interstitial H near the interface of nitrided SiO2 on Si0.75Ge0.25(110) strained to Si (9.5 Å into the Si0.75Ge0.25 from interface 1, bonded to 2 Si at charge +1, bonded to 1 Si at charge -1) was studied in DFT (r2SCAN) (remark: one site in one model; shallow levels aren't counted), where its stable charge with the Fermi level at the VBM of Si0.75Ge0.25 equals 1 e and its stable charge with the Fermi level at the CBM of Si0.75Ge0.25 equals -1 e.